First-principles data

coherent, periodic (001) multilayer of perovskite-phase BaTiO₃ and BaSnO₃, 1 and 1 cation planes in turn, stress-free, space group Amm2, pseudocubic axes a ≤ b
functional: PBEsol on r²SCAN+rVV10 geometries
remark: not checked against measurements
mean Born effective charge of Ba along a: 2.80 e
mean Born effective charge of Ba along b: 2.80 e
mean Born effective charge of Ba along c: 2.76 e
mean Born effective charge of Ti along a: 5.52 e
mean Born effective charge of Ti along b: 5.52 e
mean Born effective charge of Ti along c: 5.73 e

perovskite BaZrO3 with 1 La for Ba and 1 N for O in 8 formula units, lowest arrangement found, stress-free, space group C2, pseudocubic axes a ≤ b ≤ c
functional: PBEsol on r²SCAN+rVV10 geometries
remark: not checked against measurements
mean Born effective charge of Ba along a: 2.72 e
mean Born effective charge of Ba along b: 2.72 e
mean Born effective charge of Ba along c: 2.79 e
mean Born effective charge of La along a: 4.18 e
mean Born effective charge of La along b: 4.18 e
mean Born effective charge of La along c: 3.73 e